DFT results

1. Bi2Si2O7 (space group C2/m, no. 12): GGA-PBEsol density 6.37 g/cm³, energy above competing phases 38 meV/atom
2. Pt2Y2O7 (space group Fd-3m, no. 227): r2SCAN+rVV10 density 8.60 g/cm³, energy above competing phases -123 meV/atom, cohesive energy 5.98 eV/atom
3. Al3FeMo2 (space group R-3m, no. 166): r²SCAN density 6.52 g/cm³, energy above competing phases 93 meV/atom, cohesive energy 4.66 eV/atom, states at Fermi level 0.57 per eV per atom
4. Sr2BaCsGe4 (space group Pmmn, no. 59): r²SCAN density 4.58 g/cm³, energy above competing phases 34 meV/atom, cohesive energy 3.31 eV/atom, states at Fermi level 0.30 per eV per atom
5. Fe2Ba2GeO7 (space group Cc, no. 9): r2SCAN+U density 4.90 g/cm³, energy above competing phases 19 meV/atom
6. SnMg22Te24 (space group P-42m, no. 111): r2SCAN+rVV10 density 3.90 g/cm³, energy above competing phases 10 meV/atom, cohesive energy 3.17 eV/atom
7. AlZnSbTe (space group R3m, no. 160): r2SCAN+rVV10 density 4.95 g/cm³, energy above competing phases 9 meV/atom, cohesive energy 3.06 eV/atom
8. CuPb3K5I12 (space group P1, no. 1): HSEsol density 4.10 g/cm³, energy above competing phases 32 meV/atom
9. AuPt2Bi2Te4 (space group Pbca, no. 61): r2SCAN+D4 density 10.96 g/cm³, energy above competing phases 139 meV/atom, states at Fermi level 0.52 per eV per atom
10. Nb4Fe5Ni2Si (space group C2/m): r²SCAN density 8.28 g/cm³, energy above competing phases 46 meV/atom, cohesive energy 5.46 eV/atom, states at Fermi level 1.02 per eV per atom
11. LaZn3As3 (space group Cm): r²SCAN density 5.95 g/cm³, energy above competing phases 33 meV/atom, cohesive energy 3.11 eV/atom, states at Fermi level 0.15 per eV per atom
12. AlGaAs2O8 (space group P-1, no. 2): r2SCAN+rVV10 density 5.65 g/cm³, energy above competing phases 3 meV/atom, cohesive energy 4.94 eV/atom
13. Au2SrO4 (space group P42/mmc, no. 131): r2SCAN+rVV10 density 8.18 g/cm³, energy above competing phases 138 meV/atom, cohesive energy 4.14 eV/atom
14. GaO(NH2) (space group Pmm2): r2SCAN+rVV10 density 3.98 g/cm³, energy above competing phases 63 meV/atom, cohesive energy 4.01 eV/atom
15. TaPb3F11 (space group Cmcm, no. 63): r2SCAN+rVV10 density 8.59 g/cm³, cohesive energy 4.79 eV/atom
16. MgInSbTe (space group Pmn21): r2SCAN+rVV10 density 4.71 g/cm³, cohesive energy 3.00 eV/atom
17. β-tellurium trioxide: r²SCAN density 6.32 g/cm³, energy above competing phases -52 meV/atom, cohesive energy 3.63 eV/atom [lab value: density 5.08 g/cm³ (288 to 298 K)]
18. Ta8CsTe12 (space group P-1, no. 2): r2SCAN+rVV10 density 7.58 g/cm³, energy above competing phases 21 meV/atom, cohesive energy 5.11 eV/atom, states at Fermi level 0.29 per eV per atom
19. La27As22Te7 (space group C2/m, no. 12), no spin: r2SCAN+rVV10 density 5.93 g/cm³, cohesive energy 5.36 eV/atom, states at Fermi level 0.085 per eV per atom
20. Sc3RbO5 (space group R32, no. 155): r²SCAN density 4.07 g/cm³, energy above competing phases 57 meV/atom, cohesive energy 6.41 eV/atom
21. Sc3O4F (space group C2/m, no. 12): r²SCAN density 3.37 g/cm³, energy above competing phases 44 meV/atom, cohesive energy 6.94 eV/atom
22. Cu10Pt13Na10Cs2 (space group C2/m, no. 12): r²SCAN density 9.16 g/cm³, energy above competing phases 46 meV/atom, cohesive energy 3.80 eV/atom, states at Fermi level 0.28 per eV per atom
23. SnLa2Sb2Te3 (space group P4/nmm, no. 129): r2SCAN+rVV10 density 6.82 g/cm³, cohesive energy 4.32 eV/atom, states at Fermi level 0.275 per eV per atom
24. Mg4PoSe3 (space group R3m, no. 160): r2SCAN+rVV10 density 3.98 g/cm³, energy above competing phases 52 meV/atom, cohesive energy 3.46 eV/atom
25. AlTi5GeSi8 (space group I41/a, no. 88): r²SCAN density 4.31 g/cm³, energy above competing phases 23 meV/atom, cohesive energy 5.08 eV/atom, states at Fermi level 0.21 per eV per atom
26. Li2WO4 (lithium tungstate) (space group I-4, no. 82): r²SCAN density 4.65 g/cm³, energy above competing phases 57 meV/atom, cohesive energy 5.58 eV/atom
27. NbHf4Sc3N8 (space group P4/mmm, no. 123): LDA density 10.05 g/cm³, energy above competing phases 33 meV/atom, states at Fermi level 0.29 per eV per atom
28. Dy5WB6O18 (space group P-1, no. 2): r²SCAN density 6.48 g/cm³
29. AlScTeO6 (space group P42nm, no. 102): r2SCAN+rVV10 density 5.13 g/cm³, energy above competing phases 48 meV/atom, cohesive energy 5.62 eV/atom
30. SrAl4O7 (strontium dialuminate) (space group P63/m, no. 176): r²SCAN density 3.80 g/cm³, energy above competing phases 5 meV/atom, cohesive energy 6.33 eV/atom [lab value: SrAl4O7 (β, orthorhombic, Cmme): density 4.84 g/cm³ (single crystal, X-ray density, phase prepared at high pressure)]
31. Au3Y (space group Pmmn, no. 59): r²SCAN density 14.22 g/cm³, energy above competing phases -29 meV/atom, cohesive energy 4.34 eV/atom, states at Fermi level 0.33 per eV per atom
32. ZrGaAl (space group Cmmm): r²SCAN density 5.89 g/cm³, energy above competing phases 67 meV/atom, cohesive energy 4.61 eV/atom, states at Fermi level 0.29 per eV per atom